First-principles data

With r2SCAN, we obtain for Y4PdPSe2 in P2/m an absorptive part ε_2 of the interband dielectric function averaged from 800 to 2500 nm of 20.
Calculations on the lanthanum cobalt aluminum boride LaCo2Al2B in P4/mmm with r2SCAN yield an absolute value of the nuclear quadrupole coupling constant of cobalt of 31.0 MHz, a frequency of the uppermost Co NQR line of 6.54 MHz, an EFG tensor eigenvalue V_zz for Al of -0.09 ×10²¹ V/m², an electric field gradient asymmetry η at the aluminum nucleus of 0.00, an absolute value of the nuclear quadrupole coupling constant of aluminum of 0.334 MHz and a frequency of the uppermost Al NQR line of 0.100 MHz.
With r2SCAN, we obtain for Hf2Ni21B6 in Fm-3m an electronic density of states N(E_F) with SO coupling of 0.65 per eV per atom and an E_coh (SOC) of 5.38 eV per atom.
Calculations on the Mn-Au-Al compound MnAuAl2 in P4/mmm with r2SCAN yield a magnetic moment of 0.79 μB/atom.
With r2SCAN, we obtain for the lanthanum manganese palladium germanide La2MnPd4Ge3 in P-4m2 a La 5d projected DOS at the Fermi level (states/eV per La atom) of 0.65, a La 4f projected DOS at the Fermi level (states/eV per La atom) of 0.071, a Mn 3d projected DOS at the Fermi level (states/eV per Mn atom) of 0.26, a Pd 4d projected DOS at the Fermi level (states/eV per Pd atom) of 0.24, a Ge 4s projected DOS at the Fermi level (states/eV per Ge atom) of 0.030 and a Ge 4p projected DOS at the Fermi level (states/eV per Ge atom) of 0.44.
With r2SCAN+rVV10, we obtain for C5H6Cl2GaN in P-1 a mean net atomic charge of N from Bader analysis of -1.40 e, a mean net atomic charge of H from Bader analysis of 0.04 e, a mean net atomic charge of Ga from Bader analysis of 1.50 e, a mean net atomic charge of C from Bader analysis of 0.19 e and a mean net atomic charge of Cl from Bader analysis of -0.65 e.
Calculations on K3NaTe2O8 in P-3m1 with r2SCAN yield a volume per atom of 17.3 Å3/atom.
Calculations on Mn2Na2OSe2 in I4/mmm with r2SCAN yield a nearest-neighbour Mn–O distance of 2.08 Å, a nearest-neighbour Na–O distance of 2.54 Å and a nearest-neighbour Mn–Se distance of 2.82 Å.
Calculations on Be2SeTe in I-42d with r2SCAN yield an E(VB) − E(VB−1) of 0.01 eV.
Calculations on the protactinium neptunium oxide PaNpO6 in I4/mmm with r2SCAN shifted to the HSE06 gap+SOC yield a static refractive index n(0) of 2.06, a high-frequency dielectric constant of 4.23, a refractive index at a wavelength of 589 nm of 2.15, a double refraction at long wavelengths of 0.042, a birefringence value (Δn) at λ = 589 nm of 0.053 and a direct absorption edge (α = 1 μm⁻¹) of 2.84 eV.
Calculations on the tantalum palladium boride TaPdB in Cmcm with r2SCAN yield a CIE L* of 78, an a* of -1, a b* (CIELAB color) of 0.00 and a chroma C* of 1.
With r2SCAN, we obtain for La10In3Sn3 in P-62m a per-atom electron population of the occupied La(5d) states of 2.0, a normalized first moment of the occupied La 5d projected density of states about E_F of -1.27 eV, a per-atom electron population of the occupied La(4f) states of 0.1, a normalized first moment of the occupied La 4f projected density of states about E_F of -0.83 eV, a per-atom electron population of the occupied In(5s) states of 1.2 and a normalized first moment of the occupied In 5s projected density of states about E_F of -5.06 eV.
With r2SCAN+U+rVV10, we obtain for Br4Fe3O4Sb2 in Cmce a nearest-neighbour Fe–O distance of 1.92 Å, a nearest-neighbour Sb–O distance of 1.95 Å and a nearest-neighbour Fe–Br distance of 2.65 Å.
With r2SCAN, we obtain for the francium rhodium fluoride Fr3RhF6 in Fm-3m a mean net atomic charge of Fr from Bader analysis of 0.94 e, a mean net atomic charge of Rh from Bader analysis of 1.65 e and a mean net atomic charge of F from Bader analysis of -0.74 e.
With r2SCAN, we obtain for Mg14VSn in Amm2 an EFG tensor eigenvalue V_zz for V of 2.54 ×10²¹ V/m², an electric field gradient asymmetry η at the vanadium nucleus of 0.25, an absolute value of the nuclear quadrupole coupling constant of vanadium of 3.19 MHz, a frequency of the uppermost V NQR line of 0.679 MHz, an EFG tensor eigenvalue V_zz for Sn of -6.75 ×10²¹ V/m² and an electric field gradient asymmetry η at the tin nucleus of 0.89.
With r2SCAN+rVV10, we obtain for the indium tin selenide In2SnSe3 in P2_1/m a volume per atom of 28.6 Å3/atom.
Calculations on the Ca-Pt-Cu-Al compound Ca2PtCuAl4 in Amm2 with r2SCAN yield a per-atom electron population of the occupied Pt(5d) states of 9.1, a normalized first moment of the occupied Pt 5d projected density of states about E_F of -4.18 eV, a per-atom electron population of the occupied Cu(3d) states of 9.7, a normalized first moment of the occupied Cu 3d projected density of states about E_F of -3.77 eV, a per-atom electron population of the occupied Al(3p) states of 2.5 and a normalized first moment of the occupied Al 3p projected density of states about E_F of -2.86 eV.
Calculations on C5H5BF3NO in P-1 with r2SCAN+rVV10 yield an absolute value of the nuclear quadrupole coupling constant of oxygen of 7.31 MHz, a frequency of the uppermost O NQR line of 2.04 MHz, an EFG tensor eigenvalue V_zz for N of -4.33 ×10²¹ V/m², an electric field gradient asymmetry η at the nitrogen nucleus of 0.41, an absolute value of the nuclear quadrupole coupling constant of nitrogen of 2.14 MHz and a frequency of the uppermost N NQR line of 1.82 MHz.
Calculations on CsMnF4 in P4/n with r2SCAN+U shifted to the HSE06 gap yield a direct absorption edge (α = 1 μm⁻¹) of 3.74 eV, a calculated absorption onset energy minus bandgap of 0.08 eV, a direct absorption edge (α = 10 μm⁻¹) of 3.74 eV, a direct optical absorption coefficient α at λ = 589 nm of 0.00 per μm and a theoretical maximum power conversion efficiency of a 0.5 μm thick solar cell from direct absorption of 0.4 %.
Calculations on NaSr2NpO6 in P21/c with r2SCAN yield a nearest-neighbour Np–O distance of 2.00 Å, a nearest-neighbour Na–O distance of 2.36 Å and a nearest-neighbour Sr–O distance of 2.49 Å.
With GW (G0W0 from r2SCAN), we obtain for thallium bismuth selenide (TlBiSe2) in R-3m a calculated band gap of 0.61 eV.
With r2SCAN, we obtain for Ca2RuPt3Ge4 in P-4m2 a formation enthalpy of -0.80 eV per atom.
Calculations on Rb3GaBi2 in Ibam with r2SCAN+rVV10 yield a formation enthalpy of -0.43 eV per atom.
With r2SCAN, we obtain for the Ta-Nb-W compound Ta2Nb5W in I4/mmm a Ta 5d projected DOS at the Fermi level (states/eV per Ta atom) of 1.07, a Nb 4d projected DOS at the Fermi level (states/eV per Nb atom) of 1.03 and a W 5d projected DOS at the Fermi level (states/eV per W atom) of 0.79.
With r2SCAN+rVV10 shifted to the HSE06 gap, we obtain for the cesium silver lanthanum iodide Cs2AgLaI6 in P-3m1 a n(E ⊥ c) at 589 nm of 2.09 and a refractive index n in the crystallographic c direction at λ = 589 nm of 2.08.
Calculations on the V-Re-Os compound V6ReOs in P4/mmm with r2SCAN yield a V 3d projected DOS at the Fermi level (states/eV per V atom) of 0.64, a Re 5d projected DOS at the Fermi level (states/eV per Re atom) of 0.26 and an Os 5d projected DOS at the Fermi level (states/eV per Os atom) of 0.23.
Calculations on WRh6Pt2 in C2/m with r2SCAN yield a minimum Rh–Rh interatomic distance of 2.64 Å, a nearest-neighbour W–Rh distance of 2.68 Å and a nearest-neighbour Rh–Pt distance of 2.69 Å.
With r2SCAN, we obtain for the platinum indium germanide Pt2InGe2 in C2/m a mean net atomic charge of Pt from Bader analysis of -0.79 e, a mean net atomic charge of In from Bader analysis of 0.81 e and a mean net atomic charge of Ge from Bader analysis of 0.39 e.
With r2SCAN, we obtain for the W-Ni-Rh compound WNi2Rh3 in Cmmm a nearest-neighbour Ni–Rh distance of 2.58 Å and a nearest-neighbour W–Rh distance of 2.63 Å.
Calculations on C7H19CoN12 in P-1 with r2SCAN+rVV10 yield an electron band mass of 28.00 mₑ.
Calculations on the Sr-Ag-Au compound Sr3Ag3Au2 in Cmcm with r2SCAN yield a per-atom electron population of the occupied Ag(4d) states of 9.9, a normalized first moment of the occupied Ag 4d projected density of states about E_F of -4.96 eV, a per-atom electron population of the occupied Au(5d) states of 9.9 and a normalized first moment of the occupied Au 5d projected density of states about E_F of -4.56 eV.
Calculations on the Pd-Au-Zn compound Pd3Au4Zn2 in C2/m with r2SCAN yield a CIE L* of 81, an a* of 1, a b* (CIELAB color) of 5 and a chroma C* of 5.